CdZn2Se3 (010) in Cmc21
functional: r2SCAN+rVV10
E_vac − E_VBM: 5.93 eV

Tm9Cr3Sb4O28 in P2
functional: r2SCAN+U
theoretical density: 8.23 g cm⁻³
energy relative to the most stable decomposition products: 6 meV per atom

SbPO4 in P21/m
functional: r2SCAN+rVV10
mean atomic volume: 13.4 Å^3/atom

K2IrVO6 in Fm-3m
functional: r²SCAN
mean atomic volume: 11.3 Å^3/atom

Li3GeAs3Te7 in R3
functional: r²SCAN
magnetic moment: 0.00 Bohr magnetons per atom

InSn4Sb7 in P3m1
functional: r2SCAN+rVV10
enthalpy of formation: -0.01 eV atom⁻¹

LaAcO2Te in Pmmn
functional: Meep, on r2SCAN+rVV10 with the gap of HSE06
zone efficiency of a planar lens at 532 nm: 66 %

MgZn2O3 in R3m
functional: r²SCAN
theoretical density: 4.76 g cm⁻³
energy relative to the most stable decomposition products: 40 meV per atom
E_coh per atom: 4.24 eV atom⁻¹

ScZr4C4O in I4/m, element: O
functional: a learned potential, harmonic, on a structure that the potential relaxed and DFT didn't
frequency of the softest zone-centre optic mode with a machine-learning interatomic potential (negative when imaginary): 207 cm⁻¹
maximum phonon frequency at Γ from a machine-learned interatomic potential (no NAC): 642 cm⁻¹
minimum phonon frequency over cell-doubling q-points with a machine-learned interatomic potential (negative values denote imaginary frequencies): 122 cm⁻¹
MLIP minimum phonon frequency ω_min (negative if imaginary, otherwise 0): 0 cm⁻¹
highest phonon wavenumber calculated with a machine-learning force field: 677 cm⁻¹
⟨ωph⟩ (ML potential): 375 cm⁻¹

Bi3Re3O11 in Pn-3
functional: r²SCAN
bulk modulus K: 157 GPa

BaGe2Sb2 in P42mc
functional: r²SCAN
enthalpy of formation: -0.45 eV atom⁻¹

Zn2SnSb2I2 in P-4m2, temperature: 600, bands: hse06, carriers: electrons, doping: 19
functional: r2SCAN's bands fitted to HSE06's (with spin-orbit coupling)
HSE06 band gap of the underlying bands, including spin–orbit coupling: 1.02 eV

Nb11Tc6H in I-4m2
functional: r²SCAN
enthalpy of formation: -0.31 eV atom⁻¹

sulvanite-type Cu3TaTe4, temperature: 600, bands: hse06, carriers: electrons, doping: 19
functional: perturbation theory (r2SCAN)
AMSET input high-frequency relative permittivity: 8.9

WO3 in P63/m
functional: HSE
magnetic moment: 0.00 Bohr magnetons per atom

RaGeO3 in P212121
functional: DD-r2SCANH with spin-orbit coupling
computed band gap: 6.75 eV